Computed values

crystal & space group & system & functional & remark & E_f [eV] \\
\hline
monoclinic MgHg3Zn2S6 & Cm, #8 & neutral S vacancy defect (Vac_S) (next to 3 Hg and 1 Mg), 36-atom supercell, referenced to the pure elements & HSE06 & - & 1.85 \\
rhombohedral VHf2TaC4 & R-3m, #166 & neutral interstitial N atom (N_i), 32-atom supercell, referenced to the pure elements & r²SCAN+SOC & doubtful: it includes the strain energy of another functional's geometry & 2.25 \\
ZrTi3Te8 & - & neutral Te vacancy defect (Vac_Te) (next to 2 Ti and 1 Zr) in a sheet, 36-atom supercell, referenced to the pure elements & PET-OMat-S (machine-learned potential) & - & 1.52 \\
tetragonal HfZrTi2N4 & P4/mmm, #123 & neutral Hf vacancy defect (Vac_Hf), 32-atom supercell, referenced to the pure elements & r²SCAN+SOC & - & 3.12 \\
cubic ZrBi & P2_13, #198 & neutral Bi on the Zr site (Bi_Zr), 32-site supercell, μ_Zr at the Zr-rich limit & BEEF-vdW & doubtful: it includes the strain energy of another functional's geometry & 2.93 \\
Mg3Y3AuAgCu & P3 & neutral Au-on-Y antisite, 27-atom cell, from the pure elements & MACE-MPA-0 (machine-learned potential) & - & 0.79 \\
Ga4N2AsSb & P-4m2 & neutral Ga-on-As antisite, 32-atom cell, from the pure elements & HSE06 & doubtful: it includes the strain energy of another functional's geometry & 1.55 \\
tetragonal Mg2Y3 & P4/mmm, #123 & neutral Y on the Mg site (Y_Mg) (site 1 of 2), 40-site supercell, μ_Y at the Y-rich limit & r2SCAN & - & 0.63 \\
Ba2Au3Sn4Ge & P-4m2 & neutral Ba vacancy, 30-atom cell, from the pure elements & HSE06 & doubtful: it includes the strain energy of another functional's geometry & 3.60 \\
ScAuGa & P-6m2 & neutral Au-on-Ga antisite, 36-atom cell, from the pure elements & SevenNet-0 (machine-learned potential) & - & 0.03 \\
tetragonal HfPtPdCu & I-4m2, #119 & neutral Pd on the Pt site (Pd_Pt), 32-atom supercell, referenced to the pure elements & r2SCAN & - & 0.59 \\
ZrCu6Ga6 & C2/m & neutral Cu-on-Ga antisite (site 3 of 3), 26-atom cell, from the pure elements & MACE-MPA-0 (machine-learned potential) & - & 0.51 \\
tetragonal Ga3NP2 & I-4m2, #119 & neutral N on the P site (N_P), 30-atom supercell, referenced to the pure elements & HSE06 & doubtful: it includes the strain energy of another functional's geometry & 0.28 \\
Ca2TaPt3Si4 & P-4m2 & neutral Ta vacancy, 40-atom cell, from the pure elements & r2SCAN & - & 1.58 \\
tetragonal SrCr2As2 & I4/mmm, #139 & neutral Cr on the As site (Cr_As), 25-atom supercell, referenced to the pure elements & r2SCAN & not the ground state; doubtful: it includes the strain energy of another functional's geometry & 3.13 \\
trigonal BaGaAl & P3m1, #156 & neutral Al vacancy defect (Vac_Al), 54-atom supercell, referenced to the pure elements & N12 & doubtful: it includes the strain energy of another functional's geometry & 1.09 \\
tetragonal Hf2RuZn & P4/mmm, #123 & neutral Ru vacancy defect (Vac_Ru), 32-atom supercell, referenced to the pure elements & PBEsol & - & 2.14 \\
monoclinic SrZnB2O5 & C2, #5 & neutral B self-interstitial (B_i), 27-atom supercell, referenced to the pure elements & PBEsol & - & 3.00 \\
tetragonal Pt3Cu2Al3 & P4mm, #99 & neutral Al on the Cu site (Al_Cu) (next to 8 Al and 4 Pt), 32-atom supercell, referenced to the pure elements & TM & doubtful: it includes the strain energy of another functional's geometry & -0.59 \\
monoclinic Ba2CaSnTe4 & P2/m, #10 & neutral Te vacancy defect (Vac_Te) (next to 3 Ba, 2 Ca and 1 Sn), 32-atom supercell, referenced to the pure elements & optB88-vdW & doubtful: it includes the strain energy of another functional's geometry & 3.66 \\
monoclinic RbInP & C2/m, #12 & neutral interstitial F atom (F_i), 36-atom supercell, referenced to the pure elements & SCAN+rVV10 & doubtful: it includes the strain energy of another functional's geometry & -3.68 \\
TaNbCN & P63mc & neutral N vacancy, 32-atom cell, from the pure elements & TM & doubtful: it includes the strain energy of another functional's geometry & 2.60 \\
V8GaC4 & P-1 & neutral V vacancy (site 4 of 4), 26-atom cell, from the pure elements & LDA & doubtful: it includes the strain energy of another functional's geometry & 4.33 \\
cubic ScNbRuRh & F-43m, #216 & neutral Sc on the Rh site (Sc_Rh), 32-atom supercell, referenced to the pure elements & r²SCAN+SOC & - & 1.80 \\
Ra2MgSb2 & Ibam & neutral Sb vacancy, 30-atom cell, from the pure elements & LDA & doubtful: it includes the strain energy of another functional's geometry & 3.15 \\
tetragonal La2Pd3IrSn4 & P-4m2, #115 & neutral Sn vacancy defect (Vac_Sn) (site 1 of 3), 30-atom supercell, referenced to the pure elements & SevenNet-l3i5 (machine-learned potential) & doubtful: the cell's symmetry or starting geometry may have kept it from a lower structure & 1.66 \\
trigonal Rb2NaRhBr6 & P-3m1, #164 & neutral Br vacancy defect (Vac_Br), 30-atom supercell, referenced to the pure elements & HSE06 & doubtful: it includes the strain energy of another functional's geometry & 1.67 \\
monoclinic Ag3BiTe4 & C2/m, #12 & neutral Bi on the Ag site (Bi_Ag) (site 2 of 2), 24-atom supercell, referenced to the pure elements & PBEsol & - & -0.50 \\
VPO4F & P-1 & neutral P vacancy, 28-atom cell, from the pure elements & PBEsol & - & 6.43 \\
Sn8Ge2S9Se & P1 & neutral Sn vacancy (site 5 of 8), 40-atom cell, from the pure elements & PET-OMat-S (machine-learned potential) & - & 0.50 \\
rhombohedral Sc4Pd2Al & R-3m, #166 & neutral Al self-interstitial (Al_i), 28-atom supercell, referenced to the pure elements & HSE06 & doubtful: it includes the strain energy of another functional's geometry & -1.10 \\
hexagonal Sc4C2SbTe & P-6m2, #187 & neutral Te vacancy defect (Vac_Te), 32-atom supercell, referenced to the pure elements & LDA & doubtful: it includes the strain energy of another functional's geometry & 2.47 \\